Calculated properties

hydroxylated monoclinic ZrO2(-111), with 4.5 bridging OH per nm², reaction [C4H8O]H* + Hf(NMe2)4 → [C4H8O]Hf(NMe2)3* + HNMe2 (Hf(NMe2)4 = tetrakis(dimethylamido)hafnium) at a full inhibitor layer of butanal (bound by butanal + H* → C4H9O*; 3.0 per nm²), 1.33 nm² cell | optB88-vdW//r²SCAN+rVV10 (remark: not checked against measurements; the top may be a constrained point on the way into the layer) | ETS relative to the separated reactants: -0.22 eV
In₂O₃ (amorphous), O atom (neighbours In at 2.08 Å (which has 5 O), In at 2.08 Å (5 O), In at 2.30 Å (6 O)), defect-free, quenched sample 3, 1 eV broadening, energy scale calibrated to ZnO's measured peak | LAK with a full core hole on r²SCAN geometries (remark: such values missed their lab check; a learned potential made the glass) | O K-edge absorption onset at a cross section of 0.25 Mb: 530.59 eV | O K-edge XAS centroid (528–548 eV): 538.10 eV | O K-edge NEXAFS peak position (1st of 3): 532.7 eV | photon energy of O K-edge absorption peak 2 of 3: 537.2 eV | photon energy at the 3rd of 3 O K-edge absorption maxima: 545.2 eV
gas-phase dissociative ionization e⁻ + InF3(py) → InF2(py) + F⁺ + 2 e⁻, py: pyridine | ωB97M-V//ωB97X-D3(BJ) (remark: not checked against measurements) | minimum energy thermochemically required for the reaction at 0 K: 22.26 eV
Si(100)-(2×1), with one H on each dimer atom versus methylated amorphous SiO2 (a model of SiOCH), with 2.8 Si-CH3 and 1.4 OH per nm², initial uptake of SiH2I2 with no inhibitor, precursor at 10 Pa | transition-state theory on HSE06-D3(BJ)//r²SCAN+rVV10 (no better than guessing on published processes) (remark: r2SCAN+rVV10 missed its lab check on sticking probabilities; first steps on ideal surfaces, not a film's selectivity; one patch of a glass that a learned potential made; the limits are for a further step that takes 1 s or no time; the slab may have a lower form; this approach missed its lab check on selectivity; uptake on H-terminated Si is rough) | decadic logarithm of the rate of uptake on H-terminated Si normalised to that on SiOCH (lower bound, 250 °C): -6.1 | decadic logarithm of the rate of uptake on H-terminated Si normalised to that on SiOCH (lower bound, 400 °C): -4.3 | decadic logarithm of the rate of uptake on H-terminated Si normalised to that on SiOCH (lower bound, 550 °C): -3.2 | upper limit on the base-10 logarithm of the ratio of precursor uptake rates on hydrogen-passivated silicon versus SiOCH at 250 °C: -4.1 | upper limit on the base-10 logarithm of the ratio of precursor uptake rates on hydrogen-passivated silicon versus SiOCH at 400 °C: -2.8 | upper limit on the base-10 logarithm of the ratio of precursor uptake rates on hydrogen-passivated silicon versus SiOCH at 550 °C: -1.9